First-principles data

hexagonal In2Bi3Sb (#187), -4.5% uniaxial strain along [0001], other dimensions held / PET-MAD-S 1.6 (machine-learned potential) / energy relative to the unstrained cell: 14.66 meV/atom / uniaxial stress, positive in tension: -4.092 GPa
rhombohedral In2Ga2SeTe3 (#160), -2.4% biaxial strain in the (0001) plane / SevenNet-l3i5 (machine-learned potential) / energy relative to the unstrained cell: 6.407 meV/atom / mean in-plane stress, positive in tension: -1.570 GPa
tetragonal CoSn2 (cobalt distannide) (#140), -2.25% uniaxial strain along [001] / MACE-MPA-0 (machine-learned potential) / energy relative to the unstrained cell: 4.401 meV/atom / uniaxial stress, positive in tension: -3.414 GPa
cubic Ba2AlNbO6 (barium aluminum niobate) (#225), +2% biaxial strain in the (111) plane, other dimensions held / r2SCAN meta-GGA / energy relative to the unstrained cell: 12.54 meV/atom / mean in-plane stress, positive in tension: 8.039 GPa
orthorhombic RbLi2BrCl2 (#71), +1.6% uniaxial strain along [010], other dimensions held / DFT (PBEsol) / energy relative to the unstrained cell: 0.694 meV/atom / uniaxial stress, positive in tension: 0.567 GPa
tetragonal zinc phosphide, -1.2% uniaxial strain along [001] / PET-OMat-S+D3(BJ) (machine-learned potential) / energy relative to the unstrained cell: 0.522 meV/atom / uniaxial stress, positive in tension: -0.771 GPa
orthorhombic MnCo2Zn3 (#65), +1% biaxial strain in the (001) plane, other dimensions held / MACE-MPA-0 (machine-learned potential) / energy relative to the unstrained cell: 2.389 meV/atom / mean in-plane stress, positive in tension: 2.916 GPa
hexagonal Sr2Au2PAs (#187), +1.2% uniaxial strain along [11-20] / r2SCAN meta-GGA / energy relative to the unstrained cell: 1.328 meV/atom / uniaxial stress, positive in tension: 1.508 GPa